Computed values

wurtzite GaN (space group P63mc), P on N's site next to interstitial H, net spin 1 μB at charge 0 and 0 μB at charge -1, in a metastable form at charge 0
functional: HISS
remark: one charge is never the lowest (negative U)
configuration-coordinate difference ΔQ between the q = 0 and q = -1 equilibrium geometries: 1.96 amu^½ Å
largest shift in atomic position between the relaxed 0 and -1 charge states: 0.23 angstrom

MgO (space group No. 225), Fe_i migration, path: the lowest for long-range travel, charge +2
functional: HSE
remark: a rival form or path lies close; the supercell may bias an open shell's anisotropy; not checked against measurements
lowest principal component of the activation elastic dipole tensor, transition state minus the orientation average of the ground state (positive if the crystal expands): -8.0 eV
intermediate principal value of the saddle-point elastic dipole tensor relative to the orientation-averaged ground state (positive = expansive): 4.5 eV
ΔP_max, largest principal elastic dipole of the transition state after subtracting the orientation-averaged ground-state dipole (positive for dilatation of the crystal): 5.5 eV

unmodified AlN (10-10) surface, ordered monolayer of the thiol C12H10S (R-SH → RS* + H*, R = biphenyl-4-yl, H* on a surface anion), 3.24 molecules per nm², 1 per cell
functional: BEEF-vdW on rev-vdW-DF2 geometries
remark: not checked against measurements
reaction energy per molecule relative to the uncoated surface and gas-phase molecules (negative = favorable): -3.36 eV

Mo3Si (space group Pm-3n), Ar trapped at a vacancy of Si, Ar next to 12 Mo
functional: PBEsol on rescaled r2SCAN geometries
remark: not checked against measurements; the small cell strains the interstitial, raising its energy
vacancy trapping energy of interstitial argon neglecting zero-point energy (positive when trapping is favorable): 6.66 eV
Ar–vacancy binding energy (relative to interstitial Ar, positive for attraction, with r2SCAN ZPE correction): 6.70 eV

TiAlN2 (space group I41/amd), Nb on Ti's site, an ordered alloy
functional: optB86b-vdW on r2SCAN geometries
remark: not checked against measurements
dissolution energy of Nb with elemental bulk Nb and Ti as reference states: 1.65 eV

a-SiO2 (4.1 OH/nm²), reaction O-H* + O-Si(OH)3* → (O)2Si(OH)2* + H2O (condensation; following O-H* + SiCl4 → O-SiCl3* + HCl and then O-SiCl3* + H2O → O-SiCl2(OH)* + HCl and then O-SiCl2(OH)* + H2O → O-SiCl(OH)2* + HCl and then O-SiCl(OH)2* + H2O → O-Si(OH)3* + HCl; the grafted Si is bonded to one O of the surface), 1.45 nm² cell
functional: r2SCAN+rVV10
remark: one patch of a glass that a learned potential made
Si–O interatomic distance for the new bond in the product structure: 1.67 angstrom
H–O interatomic distance for the new bond in the product structure: 0.97 angstrom

a-InGaZnO (In:Ga:Zn = 1:3:6), O atom (bonded to 2 In and 2 Zn; 3.24 Å from the defect) at an O vacancy (charge +2; the missing O was bonded to 3 In and 1 Zn; nearest metals Zn at 2.4 Å, In at 2.4 Å, In at 2.5 Å, In at 2.7 Å and In at 2.9 Å)
functional: HSE06 on r2SCAN geometries
remark: such values missed their lab check; a learned potential made the glass; includes a lasting rearrangement of the glass
¹⁷O quadrupolar coupling constant C_Q: 2.71 MHz

(CH3)2NNH2* → N(CH3)2* + NH2* on CH2CHCH2-precovered Mo(110) (2.7 CH2CHCH2/nm²), 1.12 nm² cell
functional: harmonic transition-state theory on r2SCAN+rVV10//rev-vdW-DF2
remark: the same calculation in rev-vdW-DF2 missed its lab check on clean surfaces' barriers; the layer rearranges into a higher form than its reference, and a lower one may exist; any barrier to entering the layer is left out; may be too fast, as any rise to the separated fragments isn't counted
decadic logarithm of the reactive sticking coefficient at 300 °C in the absence of blocking by the layer: 0.0

the aqueous cleavage of the Si-N bond of SiF3-NHSiH3 (a cluster model of silicon nitride) by HF2⁻, 2 further explicit waters, etchant at 1 mol/L, associative path
functional: ωB97M-V/SMD//B3LYP-D4
remark: this method missed its lab check; in ωB97M-V/SMD it lies below a neighboring minimum, so is no barrier from that side
G_rel of the 2nd TS (H transfer, 25 °C, reference: reactants at infinite separation): -8.8 kJ/mol
Gibbs energy at 25 °C of the third activated complex (formation of the Si–O bond and transfer of hydrogen) taking the separated reactants as zero: -5.1 kJ/mol

MoCo2B4 (space group No. 71), (010) top surface, current in that plane and perpendicular to [100], single crystal with fully diffuse surfaces
functional: r2SCAN + a Boltzmann size-effect model
remark: not checked against measurements; its bulk resistivity comes from a calculation that missed its lab check
resistivity at 295 K for a film thickness of 5 nm: 40.2 micro-ohm cm
resistivity at 295 K for a film thickness of 10 nm: 28.2 micro-ohm cm
resistivity at 295 K for a film thickness of 20 nm: 21.7 micro-ohm cm

wurtzite AlN with Mg on 16.7% of the cation sites and Zr on 16.7% of the cation sites, (0001) film at +3% biaxial strain, one quasi-random Al32Mg8Zr8N48 cell, lowest unconstrained path found for polarization reversal in 48 formula units
functional: HSE06 on r2SCAN+rVV10 geometries
remark: not checked against measurements
energy barrier to polarisation reversal, ΔEb: 43.5 meV per formula unit

amorphous indium zinc oxide with an atomic In:Zn ratio of 2:1, H atom (neighbours In at 1.82 Å (which has 4 O), In at 2.01 Å (5 O); nearest O at 2.74 and 2.82 Å) at an O vacancy holding one H (charge 0; as H on metal; the missing O was bonded to 3 In; nearest metals In at 2.1 Å, In at 2.2 Å, In at 2.8 Å, In at 2.9 Å and In at 3.5 Å)
functional: LAK on r2SCAN geometries
remark: not checked against measurements; a learned potential made the glass; the structure isn't a minimum in HSE06; this form is never the stable one in HSE06
isotropic hyperfine coupling a_iso(¹H): 31.3 MHz
principal ¹H hyperfine coupling constant of least magnitude: 28.5 MHz
¹H hyperfine coupling tensor principal component (intermediate in magnitude): 29.0 MHz
¹H hyperfine coupling tensor principal component (largest in magnitude): 36.4 MHz